DFT results

When the (11-20) surface of Rh<sub>3</sub>NiGa<sub>2</sub> intermetallic (No. 164) (slab thickness = 4.2 Å) is calculated with DFT-PBEsol, the WF is 4.92 eV.

We ran DFT (r2SCAN) on the (100) surface of Ir8Rh (I4/mmm) (8.1 Å film) and found that its WF is 4.88 eV.

When a thin film exposing the (111) face of ordered Mg<sub>2</sub>Si<sub>0.25</sub>Sn<sub>0.75</sub> (~12 Å thick, outermost Mg replaced by Hg) is calculated with DFT (r2SCAN) (remark: doubtful), the WF is 4.04 eV.

When a thin film exposing the (010) face of nickel silicide (Ni<sub>5</sub>Si) (~11 Å thick, outermost Ni replaced by Cu) is calculated with DFT-PBEsol, the WF is 4.51 eV.

We ran hybrid DFT (HSE06) on the (010) surface of Ta4Pd (Fmmm) (6.7 Å film) and found that its WF is 4.76 eV.

We ran r2SCAN+SOC on the (101) surface of HfTa<sub>5</sub>Mo<sub>4</sub> intermetallic (No. 123) (slab thickness = 12.6 Å) and found that its WF is 3.74 eV.

We ran DFT (r2SCAN) on the (100) surface of LaIr<sub>2</sub>Ga<sub>2</sub> intermetallic (No. 129) (slab thickness = 6.4 Å) and found that its WF is 4.05 eV.

We ran DFT-PBEsol on the (100) surface of TaGa<sub>2</sub>Al intermetallic (No. 139) (slab thickness = 15.2 Å) and found that its WF is 4.31 eV.